Calculated properties

Si₂Cl₆/NiSi₂(111) (Si-terminated, Si precoverage 15.6 nm⁻²) (1.15 nm² of surface per periodic cell) was studied in rev-vdW-DF2, where its net QTAIM charge on the adsorbate equals -0.09 e, its ΔWF on adsorption equals -0.13 eV and its highest unscaled harmonic adsorbate frequency ω_max equals 582 cm-1.

Within rev-vdW-DF2, Ir(100) with adsorbed CHCHCHC is found to have a net QTAIM charge on the adsorbate of -0.58 e, a work function change upon adsorption at one adsorbate per 1.19 nm² of -0.63 eV and a highest unscaled harmonic adsorbate frequency ω_max of 3071 cm-1.

Within r2SCAN+rVV10, SiMe3Cl adsorbed on bare Si(111), with adatoms and rest atoms (2×2) (intact molecule, surface coverage 0.65 nm^-2) (remark: at best metastable, as a reacted form is lower in r2SCAN+rVV10) is found to have a net atoms-in-molecules (Bader) charge on the adsorbate of -0.03 e and a vacuum-level change caused by the adsorbate of -0.49 eV.

Cu(acac) adsorbed on Al/Cu-terminated θ-CuAl2(101) (acac: acetylacetonate) was studied in rev-vdW-DF2 (remark: some starts fell apart, so it may be short-lived), where its net QTAIM charge on the adsorbate equals -1.74 e, its work function change upon adsorption at one adsorbate per 1.41 nm² equals -1.00 eV and its highest unscaled harmonic adsorbate frequency ω_max equals 3122 cm-1.

Ni(dmap)2 adsorbed on Ni/Si-terminated NiSi(111) precovered with 5.2 Cl per nm² (1.54 nm² cell, dmap: 1-dimethylamino-2-propoxide) was studied in rev-vdW-DF2 (remark: the layer rearranges into a higher form than its reference, and a lower one may exist; the search may have missed a lower arrangement of the layer), where its net QTAIM charge on the adsorbate equals -1.34 e, its ΔWF on adsorption equals -1.21 eV and its highest unscaled harmonic adsorbate frequency ω_max equals 3068 cm-1.

Within rev-vdW-DF2, MoI4 adsorbed on Mo(110) precovered with 23.2 B per nm² (1.12 nm² cell) is found to have a net QTAIM charge on the adsorbate of 0.34 e, a ΔWF on adsorption of -0.07 eV and a highest unscaled harmonic adsorbate frequency ω_max of 226 cm-1.

Within rev-vdW-DF2, cyclo[CH₂CH₂CH₂CH₂CH₂CH₂CH₂CH]/η2-CuAl(001), Al/Cu termination, axes b < c < a is found to have a net QTAIM charge on the adsorbate of -0.75 e, a work function change upon adsorption at one adsorbate per 1.23 nm² of -0.15 eV and a highest unscaled harmonic adsorbate frequency ω_max of 2986 cm-1.

Within rev-vdW-DF2, atomic I on Co–Si-terminated CoSi(100) in the presence of 4.3 adsorbed PF₃ per nm² (1.17 nm² of surface per periodic cell) is found to have a net QTAIM charge on the adsorbate of -0.22 e, a ΔWF on adsorption of -0.02 eV and a highest unscaled harmonic adsorbate frequency ω_max of 123 cm-1.